DFT results

Compound, Symmetry, Theory, Electronic DOS in a window of about ±0.4 eV centered on the Fermi energy [states/eV per atom]
tetragonal Pt-Pd-Cu compound PtPd2Cu9, P4/mmm, r2SCAN, 0.357